At the HISS level, a Pt-on-Si substitution in beta-silicon nitride (M_tot = 1 μ_B at q = +1, M_tot = 0 μ_B at q = 0) (remark: such values missed their lab check) shows an emission bandwidth at 0 K for electron capture by a center of charge +1 of 0.51 eV.
At the DD-r²SCAN level, the N–H complex (N_i–H_i) in monoclinic hafnia (space group P2_1/c, #14) (total magnetic moment 1 μB for q = +1 and 0 μB for q = 0, metastable configuration at q = 0) (remark: one charge is never the lowest (negative U); the host also self-traps holes; such values missed their lab check) shows an emission bandwidth at 0 K for hole capture by a center of charge 0 of 0.57 eV.
According to r²SCAN, vanadium in an interstitial position in diamond cubic silicon (space group Fd-3m, #227) (M_tot = 4 μ_B at q = +1, M_tot = 5 μ_B at q = 0) (remark: the spin is unsure; this level is far from its measurements; such values missed their lab check) has an emission bandwidth at 0 K for electron capture by a center of charge +1 of 0.06 eV and an emission bandwidth at 0 K for hole capture by a center of charge 0 of 0.06 eV.
At the HSE level, N in an interstitial position in 4H-silicon carbide (total magnetic moment 1 μB for q = 0 and 0 μB for q = -1, metastable configuration at q = -1) (remark: such values missed their lab check) shows an emission bandwidth at 0 K for hole capture by a center of charge -1 of 0.51 eV.